Calculated properties

RPBE run on orthorhombic K2Cu5Te5 (space group Cmcm, no. 63), (023) slab (remark: relaxed again to a volume 9% larger than its try's) finished: RPBE adsorption energy of O = 1.488 eV, OOH adsorption energy using the revised PBE functional of Hammer, Hansen and Nørskov = 3.76 eV, O adsorption energy minus OOH adsorption energy (RPBE) = -2.27 eV
RPBE run on orthorhombic Rb2Cd5As4 (space group Cmcm, no. 63), (111) slab, slab: large (remark: relaxed again to a volume 9% larger than its try's) finished: RPBE adsorption energy of O = 0.91 eV